DFT results

crystal	symmetry	method	result
ScMgCoPt	F-43m	r2SCAN	plasma frequency 2.72 eV; rms Fermi velocity 3.66 ×10⁵ m/s; resistivity times mean free path 26.0 ×10⁻¹⁶ Ω m²
rock-salt TbP	-	r2SCAN	plasma frequency 2.02 eV; rms Fermi velocity 6.65 ×10⁵ m/s; resistivity times mean free path 82.1 ×10⁻¹⁶ Ω m²
CuAu3Zn2	Cmmm	r2SCAN	plasma frequency 8.60 eV; rms Fermi velocity 12.9 ×10⁵ m/s; resistivity times mean free path 8.80 ×10⁻¹⁶ Ω m²; lowest plasma frequency 8.52 eV; highest plasma frequency 8.66 eV; resistivity times mean free path along best axis 8.61 ×10⁻¹⁶ Ω m²
La3Nb2N6	I4/mmm	r2SCAN	plasma frequency 2.81 eV; rms Fermi velocity 5.25 ×10⁵ m/s; resistivity times mean free path 36.7 ×10⁻¹⁶ Ω m²; lowest plasma frequency 0.47 eV; highest plasma frequency 3.42 eV; resistivity times mean free path along best axis 25.0 ×10⁻¹⁶ Ω m²